Simulation summary

| Crystal | Case | Theory | Remark | Result |
|---|---|---|---|---|
| the reaction Si(CH3)2(OC(CH3)(CHC(CH3)(O)))* → acac* + Si(CH3)2* on Ir(111) | acac: acetylacetonate | rev-vdW-DF2 | not checked against measurements | reaction energy (each species adsorbed separately) 0.23 eV |
| reaction Ru(C6H6)(chd)* → Ru(cyclo[CH2CHCHCHCHCH])(C6H6)* + H* on Ru(10-15) | chd: 1,3-cyclohexadiene | r2SCAN+rVV10//rev-vdW-DF2 | this method puts whole depositions too far uphill | reaction energy (each species adsorbed separately) -2.15 eV |
| Cu(111) with 1.1 F/nm² on the terrace | etch step *CuF + *F → CuF2(g) (the Cu is an adatom, and takes F from the terrace), in-plane supercell area: 0.88 nm2 | r2SCAN+rVV10 | not checked against measurements; the open-shell product is less sure | reaction energy (to the separated products) 2.84 eV; desorption energy of the gaseous product 3.16 eV |
| a-Si₃N₄ surface bearing 4.3 NH₂ groups and 4.3 NH groups per nm² | reaction C6H4N3* + H2O → benzotriazole + OH* at a full inhibitor layer of benzotriazole (bound by benzotriazole + NH2* → C6H4N3* + NH3; 3.4 per nm²), 1.16 nm² periodic slab model | rev-vdW-DF2//r2SCAN+rVV10 | r2SCAN+rVV10 missed its lab check on layers' densities and losses; its edge-sharing tetrahedra may be unusually reactive; one patch of a glass that a learned potential made; the slab has a lower form | reaction energy (from the separated reactants to the adsorbed products) -0.65 eV; reaction energy (from the separated reactants to the separated products) -0.32 eV; desorption energy of the gaseous product 0.34 eV |
| the reaction SiHF* → SiH* + F* on Co/Si-terminated CoSi(100) | - | RPBE//rev-vdW-DF2 | not checked against measurements | reaction energy (each species adsorbed separately) 0.31 eV |
| Si(111) with every top Si atom bearing a single H | etch step (*Si)SiH3 + H(g) → *Si• + SiH4(g) (H• breaking the last Si-Si back bond; once the site has reacted with 2 H2), in-plane supercell area: 1.15 nm2 | RPBE//r2SCAN+rVV10 | not checked against measurements | reaction energy (from the separated reactants to the separated products) -2.26 eV |
| HCl* + O* → OH* + Cl* on Mo(321) | - | optB88-vdW//rev-vdW-DF2 | not checked against measurements | reaction energy (each species adsorbed separately) -2.03 eV |
| Mo(NH₂)Cl* dissociation to Mo(NH₂)* and Cl* on the Mo/N termination of β-Mo₂N(001) | - | RPBE//rev-vdW-DF2 | this method puts whole depositions too far uphill; the program warned about an electronic state | reaction energy (each species adsorbed separately) 0.84 eV |